Relaxed structures from a DFT study of these cases:
- an N vacancy with added H near the interface of Si3N4 on the polar faces of GaN
- an N vacancy near the interface of Si3N4 on the polar faces of GaN

They can include metastable forms and reference structures, such as a clean host or a free molecule. Learned potentials proposed many of the starting structures, and made any amorphous part.

A periodic cell (Ga75H22N145Si50, charge +2), relaxed in r2SCAN:
292
Lattice="11.4786 0 0 -0.4415 11.4701 0 -0.2932 -0.2245 23.9293" pbc="T T T"
H 7.19 10.41 0.003
N 10.082 1.229 0.394
N 0.063 6.6 0.546
N 6.703 2.058 0.649
N 1.678 0.463 0.731
N 0.79 3.487 0.702
N 9.182 4.423 0.664
N 4.041 2.661 0.77
N 6.21 5.095 0.781
N 3.089 5.79 0.823
N 2.164 8.859 0.813
N 10.54 9.659 0.753
N 4.286 11.044 0.791
N 8.335 7.426 0.909
N 5.268 8.108 0.891
N 7.382 10.475 0.992
Ga 8.722 2.53 1.153
Ga 0.371 1.663 1.318
Ga 10.173 7.858 1.338
Ga 0.843 10.205 1.34
Ga 9.216 10.971 1.308
Ga 3.352 0.88 1.406
Ga 10.985 4.844 1.367
Ga 4.766 6.319 1.421
Ga 1.792 7.041 1.364
Ga 6.454 0.257 1.484
Ga 2.487 4.176 1.456
Ga 7.922 5.652 1.484
Ga 7.002 8.659 1.545
Ga 3.896 9.313 1.528
Ga 5.728 3.462 1.655
N 8.726 2.504 3.16
N 0.333 1.742 3.289
N 10.972 4.815 3.288
N 1.699 7.091 3.336
N 10.121 7.857 3.294
N 0.817 10.143 3.314
N 9.206 10.941 3.274
N 6.514 0.239 3.39
N 3.46 0.968 3.354
N 2.559 4.005 3.362
N 7.886 5.581 3.388
N 4.814 6.333 3.382
N 6.998 8.636 3.446
N 3.9 9.374 3.426
N 5.655 3.308 3.484
Ga 1.666 0.458 3.98
Ga 10.066 1.242 3.954
Ga 7.011 2.002 4.021
Ga 3.861 2.734 4.048
Ga 0.786 3.5 3.991
Ga 9.207 4.27 3.951
Ga 3.026 5.82 3.999
Ga -0.052 6.596 4.001
Ga 8.366 7.373 4.026
Ga 2.105 8.871 4.024
Ga 10.536 9.66 3.964
Ga 7.449 10.441 4.011
Ga 6.122 5.111 4.094
Ga 5.23 8.105 4.073
Ga 4.315 11.173 4.062
N 1.681 0.466 5.938
N 10.078 1.237 5.913
N 7.002 1.996 5.947
N 0.807 3.512 5.93
N 9.21 4.271 5.897
N 3.02 5.806 5.943
N -0.071 6.582 5.94
N 10.525 9.659 5.915
N 7.441 10.427 5.947
N 3.891 2.75 5.973
N 6.116 5.055 5.997
N 8.342 7.359 5.953
N 5.222 8.105 5.993
N 2.118 8.881 5.96
N 4.332 11.173 5.989
Ga 6.548 0.211 6.62
Ga 3.433 0.972 6.636
Ga 0.367 1.735 6.617
Ga 8.764 2.501 6.599
Ga 5.662 3.257 6.612
Ga 2.565 4.03 6.616
Ga 10.975 4.79 6.584
Ga 7.898 5.565 6.577
Ga 4.774 6.317 6.629
Ga 1.703 7.089 6.597
Ga 10.106 7.888 6.601
Ga 7 8.634 6.591
Ga 3.884 9.379 6.618
Ga 0.801 10.159 6.624
Ga 9.209 10.921 6.603
N 8.755 2.499 8.536
N 5.66 3.24 8.547
N 10.988 4.79 8.528
N 7.883 5.567 8.502
N 1.714 7.089 8.53
N 10.108 7.908 8.542
N 6.993 8.631 8.523
N 3.887 9.361 8.548
N 6.54 0.197 8.564
N 3.439 0.97 8.576
N 0.381 1.729 8.581
N 2.571 4.02 8.559
N 4.782 6.293 8.559
N 0.812 10.153 8.584
N 9.209 10.914 8.556
Ga 9.206 4.302 9.139
Ga -0.058 6.601 9.141
Ga 8.335 7.359 9.129
Ga 10.082 1.227 9.202
Ga 6.988 1.981 9.201
Ga 3.891 2.752 9.233
Ga 0.827 3.513 9.248
Ga 6.128 5.021 9.169
Ga 3.006 5.801 9.215
Ga 5.229 8.088 9.156
Ga 2.128 8.861 9.227
Ga 7.441 10.401 9.198
Ga 4.31 11.143 9.191
Ga 1.7 0.445 9.289
Ga 10.541 9.684 9.287
N 8.342 7.375 11.038
N 10.061 1.239 11.137
N 9.198 4.335 11.055
N 6.14 4.98 11.113
N -0.061 6.631 11.055
N 5.241 8.043 11.085
N 4.273 11.091 11.12
N 6.99 1.956 11.162
N 3.894 2.753 11.18
N 0.826 3.522 11.24
N 3.001 5.795 11.154
N 2.143 8.83 11.178
N 7.425 10.392 11.16
N 1.714 0.426 11.264
N 10.55 9.741 11.313
Ga 6.471 0.151 11.729
Ga 8.771 2.56 11.706
Ga 10.96 4.864 11.658
Ga 7.871 5.619 11.721
Ga 4.794 6.244 11.717
Ga 10.091 7.895 11.734
Ga 6.995 8.584 11.712
Ga 5.666 3.213 11.789
Ga 1.673 7.049 11.82
Ga 3.927 9.278 11.762
Ga 3.485 0.96 11.876
Ga 0.348 1.706 11.858
Ga 2.602 4.045 11.94
Ga 9.123 10.996 11.876
Ga 0.926 10.101 12.012
H 0.212 1.503 13.396
H 3.753 1.11 13.456
N 6.095 -0.021 13.561
N 8.94 2.939 13.558
N 10.796 5.19 13.587
N 8.082 5.765 13.633
N 5.009 6.081 13.613
N 9.999 7.811 13.63
N 6.98 8.269 13.599
N 1.405 7.12 13.74
N 4.058 8.666 13.75
N 2.96 4.239 13.817
N 9.02 -0.019 13.937
N 5.58 3.115 13.879
H -0.01 4.527 14.004
N 1.574 9.813 13.96
H 6.553 3.359 14.102
Si 9.15 4.562 14.085
Si 8.402 7.407 14.146
H 4.268 9.604 14.13
Si 5.492 7.591 14.199
Si -0.214 6.827 14.26
H 0.447 2.648 14.445
Si 4.563 4.626 14.372
Si 2.384 8.328 14.487
H 9.321 10.953 14.481
Si 5.591 1.309 14.591
Si 6.956 11.154 14.628
Si 8.827 1.7 14.717
N 0.554 3.382 15.151
N 7.251 1.352 15.297
Si 2.18 3.871 15.281
Si 0.908 10.596 15.255
N 1.528 0.801 15.55
N 10.679 10.634 15.669
N 9.21 4.321 15.754
N 4.65 0.432 15.932
N 10.091 1.824 15.916
N 3.361 2.707 15.896
N 5.687 7.621 15.912
N 8.471 7.838 15.856
N 6.588 10.148 15.938
N -0.372 6.776 16.012
N 4.715 4.797 16.112
Si 10.619 3.448 16.168
N 2.799 8.031 16.181
Si -0.107 0.793 16.277
Si 3.021 1.148 16.343
H 9.058 5.116 16.358
N 1.966 5.226 16.406
Si 7.035 8.557 16.437
Si 9.818 7.573 16.882
Si 4.368 7.9 16.905
N 1.3 10.022 16.901
Si 5.262 10.829 16.922
Si 4.538 3.313 17.009
H 6.41 2.025 17.097
Si 0.519 5.743 17.147
Si 3.449 5.354 17.221
Si -0.353 10.183 17.286
N 11.091 4.193 17.611
Si 2.514 9.161 17.618
N 4.254 9.544 17.558
N 5.689 2.332 17.759
H 6.813 6.045 17.85
N 10.321 8.897 17.927
N -0.138 0.299 18.003
N 2.619 1.298 18.024
N 9.419 6.428 18.082
N 4.059 6.667 18.11
N 6.833 0.078 18.188
N 3.502 3.968 18.244
N 7.082 8.723 18.153
H 1.941 0.621 18.352
H 8.785 2.139 18.501
N 0.636 6.738 18.593
Si 7.949 5.995 18.783
Si 7.362 10.316 18.866
Si 2.701 2.694 19.016
Si 10.069 3.872 19.029
N 9.623 2.19 19.079
Si 5.915 1.228 19.16
N 8.367 4.42 19.304
Si 10.321 0.657 19.375
Si 10.592 6.498 19.358
N 2.11 8.876 19.374
N 8.962 10.633 19.462
Si 10.121 9.283 19.617
Si 6.502 8.087 19.712
Si 4.272 6.24 19.82
N 4.93 -0.077 19.993
Si 1.626 7.276 19.95
N 1.331 3.005 20.06
N 10.939 4.958 20.067
N 5.433 4.877 20.218
N 3.819 2.322 20.255
N 2.571 5.847 20.293
N 7.529 6.85 20.255
N 9.945 7.76 20.314
N 4.896 7.876 20.275
N 6.621 9.724 20.311
N 6.466 2.432 20.389
Si 7.154 4.033 20.411
Si 1.141 4.653 20.601
N -0.03 9.915 20.575
Si 1.7 10.099 20.651
Si 4.975 3.334 20.81
Si 4.767 9.674 20.786
N 2.122 0.386 20.855
Si 3.794 0.771 20.926
N 10.871 0.899 21.093
H -0.43 10.7 21.103
Si 0.964 1.659 21.19
Si 8.742 7.365 21.459
N 0.742 7.341 21.588
H 0.164 8.182 21.554
H 7.509 0.852 21.739
N 3.13 9.837 21.716
Si 7.248 10.017 21.912
N 8.265 0.254 22.091
N 7.437 4.388 22.134
N 0.789 4.736 22.313
N 8.256 8.732 22.328
Si 9.689 1.237 22.422
N 9.608 6.036 22.37
N 5.541 9.944 22.429
N 4.411 0.837 22.535
N 9.979 3.015 22.468
N 4.927 3.509 22.532
H 5.487 6.177 22.561
Si -0.106 6.192 22.651
Si 8.995 4.436 22.807
Si 0.258 3.21 22.872
Si 5.944 4.83 22.935
Si 4.1 10.654 22.974
Si 5.062 2.072 23.422
H 1.952 8.619 23.722
H 10.155 9.405 23.662
H 7.994 7.366 23.825
H 5.005 7.958 23.8
H 3.186 2.795 23.915

A periodic cell (Ga75H22N145Si50, charge +2), relaxed in r2SCAN:
292
Lattice="11.4786 0 0 -0.4415 11.4701 0 -0.2932 -0.2245 23.9293" pbc="T T T"
H 7.221 10.406 0.003
N 10.084 1.229 0.386
N 0.071 6.59 0.531
N 6.681 2.078 0.607
N 1.709 0.46 0.744
N 0.803 3.472 0.673
N 9.193 4.421 0.667
N 6.229 5.082 0.808
N 3.128 5.755 0.771
N 2.178 8.838 0.811
N 10.56 9.659 0.753
N 4.285 11.055 0.794
N 4.064 2.712 0.891
N 8.349 7.426 0.916
N 5.282 8.109 0.895
N 7.392 10.48 0.994
Ga 8.717 2.531 1.151
Ga 0.389 1.658 1.308
Ga 2.638 4.033 1.313
Ga 1.826 6.995 1.333
Ga 10.193 7.856 1.339
Ga 0.87 10.201 1.344
Ga 9.23 10.971 1.308
Ga 3.372 0.927 1.442
Ga 11.026 4.823 1.361
Ga 4.774 6.316 1.433
Ga 6.46 0.274 1.466
Ga 7.945 5.651 1.505
Ga 7.014 8.662 1.55
Ga 3.905 9.318 1.525
Ga 5.727 3.42 1.718
N 8.738 2.499 3.157
N 0.348 1.735 3.281
N 2.589 3.99 3.3
N 10.989 4.807 3.279
N 1.72 7.074 3.31
N 10.138 7.853 3.292
N 0.832 10.134 3.316
N 9.221 10.937 3.273
N 6.526 0.242 3.38
N 3.469 0.959 3.388
N 7.907 5.582 3.401
N 4.83 6.327 3.384
N 7.012 8.633 3.449
N 3.915 9.371 3.424
N 5.695 3.311 3.546
Ga 10.084 1.242 3.948
Ga 1.677 0.451 3.983
Ga 7.033 1.994 4.039
Ga 3.874 2.739 4.048
Ga 0.83 3.5 3.957
Ga 9.228 4.264 3.95
Ga 3.033 5.786 3.969
Ga -0.031 6.587 3.987
Ga 8.384 7.375 4.029
Ga 2.121 8.855 4.012
Ga 10.552 9.656 3.962
Ga 7.46 10.443 4.006
Ga 6.143 5.115 4.109
Ga 5.24 8.101 4.072
Ga 4.33 11.17 4.065
N 1.689 0.46 5.943
N 10.089 1.235 5.91
N 0.824 3.509 5.911
N 9.222 4.266 5.897
N 3.03 5.798 5.926
N -0.059 6.578 5.929
N 10.535 9.656 5.914
N 7.451 10.425 5.945
N 7.018 1.987 5.963
N 3.901 2.748 5.979
N 6.129 5.059 6.011
N 8.355 7.358 5.956
N 5.232 8.102 5.992
N 2.129 8.874 5.953
N 4.346 11.168 5.993
Ga 6.559 0.205 6.625
Ga 3.443 0.969 6.631
Ga 0.38 1.736 6.608
Ga 8.779 2.497 6.602
Ga 5.673 3.255 6.61
Ga 2.575 4.027 6.61
Ga 10.992 4.784 6.572
Ga 7.912 5.563 6.579
Ga 4.778 6.314 6.625
Ga 1.716 7.08 6.585
Ga 10.12 7.883 6.595
Ga 7.01 8.632 6.588
Ga 3.892 9.375 6.614
Ga 0.812 10.153 6.619
Ga 9.22 10.919 6.598
N 8.763 2.497 8.54
N 5.667 3.238 8.549
N 10.996 4.787 8.521
N 7.892 5.566 8.505
N 1.72 7.086 8.523
N 10.116 7.906 8.539
N 6.998 8.63 8.521
N 3.891 9.359 8.547
N 6.546 0.194 8.569
N 3.446 0.969 8.576
N 0.388 1.729 8.578
N 2.577 4.019 8.558
N 4.784 6.292 8.558
N 0.819 10.151 8.582
N 9.215 10.912 8.555
Ga 9.214 4.301 9.135
Ga -0.052 6.598 9.134
Ga 8.341 7.359 9.125
Ga 10.09 1.226 9.199
Ga 6.994 1.98 9.2
Ga 3.897 2.752 9.228
Ga 0.832 3.512 9.243
Ga 6.133 5.021 9.163
Ga 3.01 5.799 9.211
Ga 5.233 8.086 9.151
Ga 2.132 8.858 9.222
Ga 7.447 10.398 9.196
Ga 4.315 11.141 9.187
Ga 1.706 0.444 9.283
Ga 10.547 9.682 9.28
N 8.343 7.377 11.036
N 10.064 1.239 11.137
N 9.2 4.335 11.053
N 6.141 4.982 11.111
N -0.062 6.631 11.052
N 5.241 8.042 11.083
N 4.273 11.09 11.119
N 6.991 1.956 11.164
N 3.895 2.755 11.18
N 0.826 3.522 11.238
N 3 5.795 11.154
N 2.141 8.83 11.176
N 7.426 10.392 11.16
N 1.717 0.428 11.263
N 10.552 9.741 11.31
Ga 6.471 0.15 11.726
Ga 8.773 2.559 11.702
Ga 10.961 4.864 11.654
Ga 7.871 5.62 11.713
Ga 4.794 6.243 11.713
Ga 10.091 7.896 11.73
Ga 6.993 8.584 11.707
Ga 5.668 3.215 11.784
Ga 1.671 7.049 11.817
Ga 3.926 9.277 11.754
Ga 3.488 0.962 11.87
Ga 0.351 1.707 11.856
Ga 2.6 4.046 11.936
Ga 9.124 10.996 11.869
Ga 0.925 10.103 12.005
H 0.216 1.506 13.395
H 3.769 1.119 13.458
N 6.087 -0.024 13.559
N 8.933 2.941 13.556
N 10.788 5.193 13.585
N 8.075 5.769 13.629
N 5.002 6.081 13.613
N 9.99 7.815 13.628
N 6.969 8.272 13.598
N 1.396 7.124 13.739
N 4.048 8.668 13.747
N 2.95 4.241 13.819
N 9.008 -0.016 13.94
N 5.57 3.119 13.881
H -0.018 4.531 14.002
N 1.565 9.819 13.961
H 6.543 3.362 14.108
Si 9.141 4.565 14.078
Si 8.391 7.41 14.141
H 4.261 9.606 14.122
Si 5.481 7.593 14.194
Si -0.224 6.83 14.257
H 0.435 2.651 14.445
Si 4.553 4.628 14.372
Si 2.373 8.334 14.482
H 9.31 10.957 14.483
Si 5.575 1.31 14.58
Si 6.945 11.157 14.628
Si 8.814 1.702 14.714
N 0.541 3.384 15.153
N 7.236 1.356 15.296
Si 2.166 3.874 15.28
Si 0.895 10.599 15.255
N 1.514 0.804 15.555
N 9.194 4.323 15.748
N 10.665 10.636 15.67
N 4.637 0.439 15.933
N 10.076 1.827 15.916
N 3.345 2.71 15.902
N 5.672 7.626 15.909
N 8.456 7.844 15.852
N 6.575 10.154 15.942
N -0.387 6.779 16.011
N 4.701 4.799 16.117
Si 10.602 3.45 16.164
N 2.785 8.039 16.179
Si -0.123 0.795 16.279
Si 3.008 1.149 16.343
H 9.044 5.121 16.35
N 1.95 5.226 16.413
Si 7.02 8.56 16.434
Si 9.801 7.577 16.877
Si 4.352 7.91 16.899
N 1.285 10.029 16.904
Si 5.245 10.835 16.919
Si 4.522 3.314 17.012
H 6.391 2.026 17.098
Si 0.499 5.745 17.146
Si 3.435 5.358 17.222
Si -0.369 10.186 17.287
N 11.066 4.198 17.609
Si 2.497 9.164 17.619
N 4.238 9.552 17.563
N 5.679 2.339 17.768
H 6.786 6.045 17.84
N 10.306 8.897 17.926
N -0.159 0.301 18.005
N 2.618 1.301 18.03
N 9.391 6.432 18.076
N 4.04 6.677 18.105
N 6.82 0.083 18.191
N 7.06 8.723 18.154
N 3.489 3.97 18.251
H 1.964 0.607 18.369
H 8.773 2.135 18.459
N 0.611 6.735 18.596
Si 7.921 6.001 18.774
Si 7.343 10.315 18.865
Si 2.651 2.706 19.009
Si 10.04 3.871 19.023
N 9.588 2.189 19.068
Si 5.908 1.228 19.161
N 8.333 4.425 19.307
Si 10.292 0.658 19.371
Si 10.56 6.503 19.352
N 2.087 8.878 19.374
N 8.94 10.63 19.46
Si 10.101 9.284 19.616
Si 6.473 8.094 19.714
Si 4.236 6.278 19.814
N 4.906 -0.021 20.002
N 1.25 3.006 20.013
Si 1.595 7.28 19.953
N 10.893 4.966 20.063
N 5.406 4.921 20.215
N 3.708 2.385 20.324
N 2.547 5.851 20.291
N 7.497 6.849 20.252
N 9.914 7.762 20.31
N 4.864 7.896 20.281
N 6.589 9.732 20.306
N 6.39 2.475 20.406
Si 7.122 4.062 20.418
Si 1.089 4.65 20.578
N -0.052 9.912 20.579
Si 1.676 10.11 20.645
Si 4.926 3.378 20.73
N 2.089 0.395 20.831
Si 4.744 9.705 20.791
Si 3.751 0.807 20.941
N 10.838 0.892 21.085
H -0.454 10.7 21.103
Si 0.926 1.662 21.171
Si 8.715 7.366 21.456
N 0.714 7.339 21.583
H 0.141 8.184 21.557
N 3.113 9.873 21.708
Si 7.223 10.027 21.906
H 7.425 0.847 21.988
N 8.249 0.25 22.091
N 7.4 4.353 22.157
N 0.769 4.728 22.292
N 8.221 8.731 22.316
Si 9.672 1.234 22.423
N 9.578 6.027 22.364
N 5.517 9.989 22.422
N 4.357 0.883 22.549
N 9.957 3.011 22.452
N 4.796 3.621 22.545
Si -0.126 6.185 22.648
H 5.516 6.212 22.579
H 3.872 4.028 22.758
Si 8.985 4.425 22.819
Si 0.245 3.198 22.862
Si 5.99 4.886 22.995
Si 4.077 10.692 22.982
Si 4.873 2.103 23.537
H 1.967 8.615 23.72
H 10.185 9.411 23.662
H 8.005 7.36 23.832
H 5.012 7.959 23.805

A periodic cell (Ga75H22N145Si50, charge +1, net moment 1 μB), relaxed in r2SCAN:
292
Lattice="11.4786 0 0 -0.4415 11.4701 0 -0.2932 -0.2245 23.9293" pbc="T T T"
H 7.206 10.392 0.007
N 10.249 1.138 0.292
N 6.502 2.032 0.542
N 0.068 6.604 0.541
N 0.771 3.502 0.734
N 9.2 4.44 0.672
N 1.736 0.452 0.76
N 6.203 5.054 0.818
N 3.095 5.791 0.83
N 2.17 8.846 0.835
N 10.559 9.646 0.779
N 4.281 11.038 0.799
N 3.969 2.72 0.905
N 8.335 7.415 0.93
N 5.279 8.101 0.906
N 7.392 10.473 0.995
Ga 8.686 2.472 1.206
Ga 0.411 1.637 1.315
Ga 2.638 4.06 1.32
Ga 9.229 10.99 1.294
Ga 6.469 0.311 1.441
Ga 10.976 4.86 1.415
Ga 4.773 6.301 1.427
Ga 1.809 7.018 1.373
Ga 10.173 7.856 1.352
Ga 0.866 10.205 1.359
Ga 3.389 0.925 1.458
Ga 7.912 5.628 1.502
Ga 3.907 9.316 1.532
Ga 7.008 8.664 1.555
Ga 5.693 3.369 1.69
N 0.352 1.741 3.292
N 8.758 2.541 3.298
N 2.581 4.004 3.324
N 10.985 4.83 3.322
N 1.71 7.095 3.348
N 10.131 7.862 3.309
N 0.83 10.144 3.336
N 9.225 10.956 3.278
N 6.53 0.254 3.38
N 3.473 0.962 3.41
N 7.902 5.592 3.411
N 4.829 6.334 3.395
N 3.916 9.377 3.437
N 5.687 3.309 3.537
N 7.01 8.646 3.459
Ga 1.681 0.461 3.991
Ga 10.083 1.26 3.973
Ga 3.874 2.749 4.048
Ga 0.826 3.509 3.967
Ga 9.222 4.289 4.003
Ga 3.032 5.797 3.97
Ga -0.035 6.607 4.014
Ga 8.374 7.382 4.031
Ga 2.123 8.873 4.027
Ga 10.545 9.67 3.965
Ga 7.46 10.462 3.998
Ga 7.035 2.006 4.054
Ga 6.138 5.108 4.1
Ga 5.24 8.104 4.073
Ga 4.344 11.178 4.065
N 10.099 1.24 5.944
N 0.821 3.518 5.93
N 3.03 5.809 5.939
N 10.537 9.664 5.926
N 1.692 0.469 5.958
N 7.012 1.995 5.989
N 3.902 2.757 5.99
N 9.225 4.295 5.951
N 6.13 5.063 6.014
N -0.058 6.591 5.957
N 8.354 7.369 5.966
N 5.235 8.111 6.001
N 2.132 8.887 5.971
N 7.455 10.436 5.95
N 4.351 11.175 6.003
Ga 6.563 0.213 6.629
Ga 3.449 0.977 6.631
Ga 0.385 1.744 6.621
Ga 8.78 2.508 6.605
Ga 5.673 3.263 6.615
Ga 2.577 4.036 6.611
Ga 10.996 4.797 6.593
Ga 7.906 5.579 6.593
Ga 4.781 6.321 6.622
Ga 1.72 7.092 6.592
Ga 10.117 7.895 6.603
Ga 7.012 8.645 6.586
Ga 3.897 9.385 6.617
Ga 0.812 10.164 6.625
Ga 9.222 10.927 6.605
N 11.003 4.796 8.544
N 7.891 5.578 8.521
N 1.724 7.095 8.534
N 7.002 8.638 8.527
N 6.551 0.198 8.58
N 3.451 0.975 8.583
N 0.395 1.736 8.596
N 8.767 2.505 8.552
N 5.67 3.247 8.56
N 2.581 4.027 8.565
N 4.789 6.3 8.562
N 10.118 7.914 8.552
N 3.896 9.366 8.555
N 0.823 10.159 8.595
N 9.219 10.917 8.568
Ga 9.216 4.309 9.137
Ga -0.047 6.608 9.141
Ga 8.343 7.368 9.131
Ga 5.239 8.094 9.15
Ga 10.094 1.233 9.201
Ga 6.998 1.986 9.198
Ga 3.901 2.759 9.227
Ga 0.839 3.519 9.25
Ga 6.134 5.029 9.167
Ga 3.015 5.807 9.209
Ga 2.138 8.865 9.224
Ga 7.452 10.404 9.198
Ga 4.32 11.148 9.187
Ga 1.712 0.452 9.289
Ga 10.552 9.689 9.286
N 8.35 7.383 11.045
N 10.07 1.243 11.142
N 9.204 4.341 11.059
N 6.146 4.988 11.116
N -0.056 6.637 11.061
N 5.249 8.049 11.086
N 4.279 11.095 11.122
N 6.996 1.959 11.166
N 3.901 2.76 11.183
N 0.832 3.527 11.247
N 3.007 5.802 11.154
N 2.149 8.834 11.181
N 7.435 10.395 11.164
N 1.727 0.433 11.277
N 10.56 9.746 11.321
Ga 6.481 0.153 11.722
Ga 8.778 2.564 11.699
Ga 10.965 4.869 11.654
Ga 7.876 5.625 11.716
Ga 4.8 6.25 11.71
Ga 10.097 7.902 11.735
Ga 7.001 8.589 11.712
Ga 5.675 3.221 11.782
Ga 1.678 7.053 11.817
Ga 3.934 9.283 11.756
Ga 3.5 0.969 11.868
Ga 0.355 1.712 11.86
Ga 2.606 4.053 11.931
Ga 9.131 11 11.871
Ga 0.934 10.106 12.008
H 0.211 1.511 13.398
H 3.82 1.134 13.462
N 6.095 -0.037 13.553
N 8.938 2.941 13.553
N 10.793 5.191 13.587
N 8.082 5.769 13.634
N 5.01 6.086 13.608
N 9.999 7.814 13.634
N 6.98 8.273 13.602
N 1.404 7.118 13.742
N 2.957 4.249 13.81
N 4.059 8.665 13.75
N 9.015 -0.019 13.936
N 5.58 3.123 13.873
H -0.012 4.528 14
N 1.583 9.81 13.96
H 6.552 3.363 14.102
Si 9.147 4.563 14.08
Si 8.4 7.409 14.146
H 4.268 9.604 14.127
Si 5.492 7.594 14.196
Si -0.216 6.826 14.259
H 0.445 2.65 14.435
Si 4.562 4.631 14.361
Si 2.387 8.324 14.483
H 9.317 10.954 14.477
Si 5.57 1.302 14.561
Si 6.951 11.153 14.625
Si 8.817 1.698 14.706
N 0.552 3.378 15.148
Si 0.909 10.59 15.25
N 7.238 1.353 15.281
Si 2.177 3.876 15.27
N 1.526 0.796 15.53
N 9.203 4.315 15.749
N 10.679 10.626 15.658
N 4.643 0.429 15.917
N 10.087 1.818 15.899
N 3.363 2.713 15.876
N 5.683 7.622 15.91
N 8.465 7.839 15.858
N 6.583 10.151 15.939
N -0.382 6.768 16.011
N 4.712 4.807 16.1
Si 10.612 3.439 16.159
N 2.796 8.023 16.179
Si -0.109 0.789 16.256
Si 3.023 1.152 16.312
H 9.054 5.11 16.356
N 1.957 5.225 16.403
Si 7.028 8.558 16.438
Si 9.809 7.563 16.883
Si 4.368 7.901 16.908
N 1.294 10.023 16.901
Si 5.255 10.835 16.919
Si 4.543 3.318 16.99
H 6.402 2.016 17.08
Si 0.505 5.731 17.143
Si 3.447 5.363 17.208
Si -0.362 10.179 17.277
N 11.078 4.181 17.606
Si 2.507 9.149 17.605
N 4.243 9.548 17.551
N 5.689 2.334 17.745
H 6.8 6.039 17.84
N 10.317 8.89 17.921
N -0.154 0.3 17.984
N 2.619 1.313 17.986
N 9.402 6.416 18.08
N 4.051 6.668 18.111
N 6.822 0.083 18.186
N 3.503 3.975 18.221
N 7.06 8.719 18.154
H 2.021 0.587 18.35
H 8.716 2.152 18.487
N 0.612 6.718 18.589
Si 7.926 5.992 18.784
Si 7.335 10.31 18.868
N 9.576 2.184 19.031
Si 2.725 2.699 18.982
Si 10.032 3.866 19.013
Si 5.909 1.243 19.167
Si 10.268 0.652 19.324
N 8.346 4.421 19.315
Si 10.571 6.481 19.361
N 2.097 8.84 19.351
N 8.945 10.622 19.442
Si 10.104 9.269 19.612
Si 6.48 8.086 19.722
Si 4.268 6.234 19.827
Si 1.608 7.246 19.937
N 4.934 -0.066 19.993
N 1.33 2.991 20.038
N 10.924 4.932 20.059
N 3.814 2.32 20.226
N 5.418 4.877 20.201
N 2.55 5.817 20.278
N 7.507 6.846 20.251
N 9.919 7.748 20.306
N 4.874 7.877 20.283
N 6.603 9.721 20.314
N 6.441 2.444 20.389
Si 7.13 4.036 20.43
Si 1.119 4.642 20.597
N -0.041 9.881 20.577
Si 1.699 10.043 20.617
N 2.121 0.335 20.668
Si 4.947 3.344 20.826
Si 4.755 9.694 20.8
Si 3.776 0.768 20.899
Si 0.956 1.54 20.906
N 10.867 0.915 21.022
H -0.433 10.657 21.116
Si 8.717 7.362 21.462
H 0.151 8.165 21.529
N 0.725 7.321 21.565
N 3.106 9.839 21.699
H 7.499 0.872 21.907
Si 7.228 10.036 21.918
N 8.292 0.245 22.078
N 7.411 4.369 22.151
N 0.777 4.729 22.309
N 8.226 8.733 22.313
H 1.069 2.128 22.445
N 9.593 6.031 22.358
N 5.508 10.019 22.417
N 4.206 0.862 22.543
Si 9.731 1.185 22.461
N 9.992 3.006 22.454
N 4.825 3.553 22.518
H 5.513 6.157 22.593
Si -0.125 6.204 22.665
Si 8.965 4.436 22.835
Si 0.134 3.334 22.992
Si 5.912 4.794 22.986
Si 4.046 10.698 22.989
Si 4.731 2.148 23.482
H 1.958 8.613 23.744
H 10.191 9.41 23.687
H 7.987 7.338 23.846
H 5.01 7.943 23.816
